{"compound": "Au1 Cl1 Li2", "space_group": "Fm3̄m", "method": "EV93", "directional harmonic mean hole mass ⟨1/mh*⟩⁻¹ [m0]": 0.307}
{"compound": "Au1 Mo1 Zn1", "space_group": "P4mm", "method": "DFT-HSE06", "lowest zone-centre optic mode frequency (negative when imaginary) [cm-1]": 54.75}
{"compound": "Cl6 Na2 Pb1 Sr1", "space_group": "R3", "system": "+1.12% shear strain between [11-20] and [1-100]", "method": "DFT-r2SCAN", "remark": "without LO-TO splitting", "highest Γ-point phonon frequency [cm-1]": 220}
{"compound": "Ga5 Mg1", "space_group": "P6̄2m", "method": "DFT-r2SCAN", "remark": "doubtful", "average DOS within approximately ±0.2 eV of the Fermi level [states/eV per atom]": 0.339}
{"compound": "Al2 Ca1 Ga2 O7", "space_group": "P1̄", "method": "B1WC", "theoretical energy band gap [eV]": 4.9}
{"compound": "SrNa2SiSSe3", "space_group": "Cm", "method": "DFT-PBEsol", "remark": "without LO-TO splitting", "highest Γ-point phonon frequency [cm-1]": 487}
{"compound": "Na1 Sb1 Sr1", "space_group": "F4̄3m", "system": "on the lattice of NaSrAs", "method": "DD-PBE0", "theoretical energy band gap [eV]": 2.4}
{"compound": "IrPdCuAl", "space_group": "F-43m", "method": "DFT-PBEsol", "K0 [GPa]": 217}
{"compound": "Ga2 S1 Se2", "space_group": "I4₁md", "method": "MACE-MPA-0 (machine-learned potential)", "K0 [GPa]": 26}
{"compound": "Cd1 Pb2 S4 Sn1", "space_group": "R3m", "method": "BLYP", "directional harmonic mean hole mass ⟨1/mh*⟩⁻¹ [m0]": 0.800}
{"compound": "Ag1 Au1 Cu2", "space_group": "Pmmm", "method": "DFT (LDA)", "remark": "doubtful: the average over energy may be far from the value at the Fermi level itself, and can even change the other way", "average DOS within approximately ±0.2 eV of the Fermi level [states/eV per atom]": 0.287}
{"compound": "Cd1 Mg2 Se2 Te1", "space_group": "Cmc2₁", "system": "-2% uniaxial strain along [100]", "method": "WC", "atomic volume [Å³ per atom]": 29}